Calculations on BiCd2 (P6/mmm) (in the In2Bi lattice) with DFT-PBE yield an average nearest-neighbour interatomic distance of 3.255 angstrom and a mean bond length between the Cd site and its 11 nearest neighbours of 3.463 angstrom. With PBE+D3(BJ), we obtain for ScBP2 (P-3m1) (ε = +1.5% along [0001], all other strain components zero) an average nearest-neighbour interatomic distance of 2.177 angstrom, a d_min(Sc–first shell) of 2.613 angstrom and a maximum first-shell bond length around scandium of 2.760 angstrom. Calculations on R8 Ge ((0001) biaxial strain, ε∥ = +2.4%, ε⊥ = 0) with DFT-PBE yield an average nearest-neighbour interatomic distance of 2.536 angstrom, a d_min(Ge–first shell) of 2.521 angstrom and a maximum first-shell bond length around germanium of 2.581 angstrom. With DFT-PBEsol, we obtain for Ca2HfGeO6 (P4/mmm) (on the lattice of Ca2TiGeO6) an average nearest-neighbour interatomic distance of 2.000 angstrom and a mean bond length between the Hf site and its 6 nearest neighbours of 1.936 angstrom. Calculations on a freestanding sheet of Sb2Se2Te (in-plane strain: -3%, biaxial) with DFT-r2SCAN yield an average nearest-neighbour interatomic distance of 2.852 angstrom, a separation of the outermost nuclei along the surface normal of 7.343 angstrom, a d_min(Se–first shell) of 2.782 angstrom and a maximum first-shell bond length around selenium of 2.782 angstrom. Calculations on Mg6ZnS7 (R-3m) (-2.25% biaxial strain in the (0001) plane, other dimensions held) with DFT-PBE yield an average nearest-neighbour interatomic distance of 2.563 angstrom, a d_min(S–first shell) of 2.533 angstrom and a maximum first-shell bond length around sulfur of 2.581 angstrom. Calculations on a freestanding sheet of GaFeO2Cl2 with DFT-PBEsol (remark: not the ground state) yield an average nearest-neighbour interatomic distance of 2.072 angstrom, a separation of the outermost nuclei along the surface normal of 5.196 angstrom, an a-axis lattice constant of 3.249 angstrom, a unit-cell parameter b of 3.745 angstrom and a mean bond length between the Ga site and its 4 nearest neighbours of 2.013 angstrom. With PBE+D3(BJ), we obtain for SbGaSe2Te (Pm) (ε = +4.5% along [100], all other strain components zero) an average nearest-neighbour interatomic distance of 2.641 angstrom, a d_min(Ga–first shell) of 2.457 angstrom and a maximum first-shell bond length around gallium of 3.668 angstrom.